Calculated properties

crystal; system; functional; remark; result
otherwise hydrogen-covered silicon (001)-(2×1) surface with SB steps in the nonrebonded configuration; "reaction C2H2(g) → C2H2* (addition to dangling bonds; one C atom bonds to each site) at two neighbouring atoms of a step's edge (bare Si and bare Si), slab model with a 4.73 nm² lateral cell"; r2SCAN+rVV10; "not checked against measurements; one of the step's bonds has already formed"; energy of adsorption before reaction, with negative values for bound states -0.99 eV
amorphous SiO₂ surface bearing 4.1 OH groups per nm²; reaction O-H* + SiMe3(NEt2) → O-SiMe2(NEt2)* + CH4 (first ligand exchange), slab model with a 1.45 nm² lateral cell; ωB97M-V//r2SCAN+rVV10; "not checked against measurements; one patch of a glass that a learned potential made"; "energy of adsorption before reaction, with negative values for bound states -1.05 eV; overall reaction energy, from separated reactants to separated products -1.80 eV; energy change from the separated reactants to the separated products, at the energetically preferred site found -2.11 eV; reaction energy from separated reactants to adsorbed products, before desorption -2.00 eV; desorption energy of the volatile product 0.20 eV"